With r2SCAN, we obtain for CuPd2Y2 in Immm a modulus of rigidity of 22.9 GPa, an E of 63.9 GPa, a Poisson ratio of 0.39, a crystal density of 7.49 g/cc, a bulk modulus B of 101 GPa and an A^U of 1.6. With r2SCAN, we obtain for SnSc6Ge2S3 in C2/m a ρλ figure of merit along the worst transport axis of 53.9 ×10⁻¹⁶ Ω m². Calculations on Pt4PdRh in Fddd with r2SCAN yield an abs(m_spin) on Rh (SOC) of 0.74 μ_B, an abs(m_spin) on Pd (SOC) of 0.22 μ_B, an abs(m_spin) on Pt (SOC) of 0.24 μ_B and a net μ_spin (SOC) of 1.85 μB per formula unit. Calculations on Zn4Sc3Ge4 in C2/m with r2SCAN yield a Sc 3d partial density of states at the Fermi level per eV per Sc atom of 0.68, a Zn 3d partial density of states at the Fermi level per eV per Zn atom of 0.009, a Ge 4s partial density of states at the Fermi level per eV per Ge atom of 0.018 and a Ge 4p partial density of states at the Fermi level per eV per Ge atom of 0.13. Calculations on VBaOF4 in Fdd2 with r2SCAN+U yield a C44 of 23.0 GPa, a C55 of 21.7 GPa and a C66 of 18.8 GPa. Calculations on BaCu2Ga in P63/mmc with r2SCAN yield a L* of 83, an a* coordinate in CIELAB color space of -5, a CIELAB b* of 16 and a C*ab of 17. Calculations on PdCo2Te4 in Fd-3m with r2SCAN yield an atomic volume of 22.3 A^3/atom. Calculations on Pt6RhNb2 in C2/m with r2SCAN yield a calculated band gap of 0.00 eV.